Calculated properties

r²SCAN + dilute-defect thermodynamics gives AlSc (space group Pm-3m) (off-stoichiometric, +0.2 at.% Sc) (remark: this method missed its lab check on diffusion in compounds) an E_a,eff(V_Al, 300 °C), formation plus migration of 2.56 eV, an E_a,eff(V_Sc, 300 °C), formation plus migration of 2.71 eV, an effective activation energy for diffusion via the Al antisite-vacancy pair at 300 °C (formation + migration) of 4.47 eV, an effective activation energy for diffusion via the Sc antisite-vacancy pair at 300 °C (formation + migration) of 2.32 eV, an effective diffusion activation energy at 300 °C, divacancy mechanism, including formation and migration terms of 3.00 eV and an effective activation energy for diffusion via the Al interstitial at 300 °C (formation + migration) of 4.69 eV.
PBEsol + dilute-defect thermodynamics gives Al3Pd2 (space group P-3m1) (off-stoichiometric, +0.2 at.% Pd) (remark: the same calculation in r2SCAN missed its lab check on diffusion in compounds) an effective E_a of diffusion by the Al vacancy mechanism at 300 °C, basal plane, sum of formation and migration energies of 2.78 eV, an effective E_a of diffusion by the Pd vacancy mechanism at 300 °C, basal plane, sum of formation and migration energies of 3.44 eV, an effective activation energy for Al interstitial-mediated diffusion in the basal plane at 300 °C (formation + migration) of 1.65 eV and an effective activation energy for Pd interstitial-mediated diffusion in the basal plane at 300 °C (formation + migration) of 2.09 eV.
r²SCAN + dilute-defect thermodynamics predicts that ScAl3 (space group Pm-3m) (off-stoichiometric, +0.2 at.% Al) (remark: this method missed its lab check on diffusion in compounds) has an E_a,eff(V_Al, 300 °C), formation plus migration of 2.74 eV, an effective activation energy for diffusion via the Al antisite-vacancy pair at 300 °C (formation + migration) of 3.70 eV, an effective activation energy for diffusion via the Sc antisite-vacancy pair at 300 °C (formation + migration) of 6.27 eV and an effective activation energy for diffusion via the Sc interstitial at 300 °C (formation + migration) of 6.34 eV.
r²SCAN + dilute-defect thermodynamics predicts that AlNi (space group Pm-3m) (off-stoichiometric, +0.2 at.% Ni) (remark: this method missed its lab check on diffusion in compounds) has an E_a,eff(V_Al, 300 °C), formation plus migration of 3.02 eV, an E_a,eff(V_Ni, 300 °C), formation plus migration of 3.85 eV, an effective activation energy for diffusion via the Al antisite-vacancy pair at 300 °C (formation + migration) of 6.24 eV, an effective activation energy for diffusion via the Ni antisite-vacancy pair at 300 °C (formation + migration) of 2.98 eV and an effective activation energy for diffusion via the Ni interstitial at 300 °C (formation + migration) of 3.94 eV.
RPBE + dilute-defect thermodynamics gives AlHf (space group Cmcm) (off-stoichiometric, +0.2 at.% Al) (remark: the same calculation in r2SCAN missed its lab check on diffusion in compounds) an effective activation energy of Al vacancy diffusion along the c axis at 300 °C (formation + migration) of 3.49 eV, an effective activation energy of Hf vacancy diffusion along the c axis at 300 °C (formation + migration) of 3.73 eV, an apparent c-axis diffusion activation energy at 300 °C, Hf antisite–vacancy complex mechanism, formation plus migration of 5.61 eV, an effective activation energy of Al interstitial diffusion along the c axis at 300 °C (formation + migration) of 3.80 eV and an effective activation energy of Hf interstitial diffusion along the c axis at 300 °C (formation + migration) of 5.69 eV.
RPBE + dilute-defect thermodynamics gives AlRe2 (space group I4/mmm) (off-stoichiometric, +0.2 at.% Re) (remark: the same calculation in r2SCAN missed its lab check on diffusion in compounds) an effective E_a of diffusion by the Al vacancy mechanism at 300 °C, basal plane, sum of formation and migration energies of 4.70 eV, an effective activation energy for diffusion in the basal plane via the Al antisite-vacancy pair at 300 °C (formation + migration) of 6.80 eV and an effective activation energy for diffusion in the basal plane via the Re antisite-vacancy pair at 300 °C (formation + migration) of 4.66 eV.
PBEsol + dilute-defect thermodynamics gives YAl3 (space group P6_3/mmc) (off-stoichiometric, +0.2 at.% Y) (remark: the same calculation in r2SCAN missed its lab check on diffusion in compounds) an effective activation energy of Al vacancy diffusion along the c axis at 300 °C (formation + migration) of 1.80 eV, an apparent c-axis diffusion activation energy at 300 °C, Al antisite–vacancy complex mechanism, formation plus migration of 10.65 eV, an apparent c-axis diffusion activation energy at 300 °C, Y antisite–vacancy complex mechanism, formation plus migration of 1.41 eV and an effective activation energy of Al interstitial diffusion along the c axis at 300 °C (formation + migration) of 4.16 eV.
r²SCAN + dilute-defect thermodynamics predicts that LuAl3 (space group Pm-3m) (off-stoichiometric, +0.2 at.% Al) (remark: this method missed its lab check on diffusion in compounds) has an E_a,eff(V_Al, 300 °C), formation plus migration of 2.67 eV, an effective activation energy for diffusion via the Lu antisite-vacancy pair at 300 °C (formation + migration) of 6.69 eV and an effective activation energy for diffusion via the Al interstitial at 300 °C (formation + migration) of 1.71 eV.